formula; space group; system; functional; remark; result
ordered Mg₀.₂₅Zn₀.₇₅Te; P4̄3m, #215; -; PBEsol; -; "hole mass (harmonic mean over directions) 0.225 m_e; shear modulus (Hill average) 19.42 GPa; Young's modulus (Hill average) 51.00 GPa; elastic constant C11 62.45 GPa; elastic constant C12 36.91 GPa"
SiGe₅O₁₂; Cm, #8; at 4.5 GPa; r2SCAN; -; computed smallest direct gap 4.420 eV
ordered As₂S₁.₅Te₁.₅; -; two-dimensional structure, biaxially strained in plane by +3%; PBEsol; -; "hole mass (harmonic mean over directions) 0.629 m_e; energy relative to the unstrained cell 8.946 meV/atom; mean in-plane stress, positive in tension 1.782 N/m"
Ti4Al3; P6/mmm; +2% uniaxial strain along [11-20]; r2SCAN; -; volume 16 Å³/atom
ordered Ga₀.₅Al₀.₅As; P4̄m2, #115; +5.4% [100]/[001] shear strain; PBEsol; -; lowest optical phonon at the zone centre (negative if imaginary) 68.68 cm⁻¹
Cs₂PuO₂Cl₄; C2/m, #12; -; r2SCAN; -; largest spin moment on one atom 2.279 μB
MnTiSb₂; P3̄m1, #164; -; PET-OMat-S (machine-learned potential); -; lowest optical phonon at the zone centre (negative if imaginary) 130.4 cm⁻¹
MnPd₂Co₃; C2/m, #12; -; PBEsol; doubtful: two programs disagree under PBEsol; magnetic moment 1.5 μB/atom
W₃CrB₄; Imm2, #44; -; PBEsol; -; volume 10 Å³/atom
Tl₂GeClBr₃; Immm, #71; -; r2SCAN; doubtful; "extinction coefficient at 589 nm 0.215; refractive index at 193 nm 1.349"
CaWO₄; I4₁/a, #88; uniaxially strained by +1.5% along [001]; vdW-DF3-opt1; -; computed band gap 4.1 eV
ZrN; P-62m; on the lattice of ZrO; SCAN; -; density of states within about 0.2 eV of the Fermi level 0.481 states/eV per atom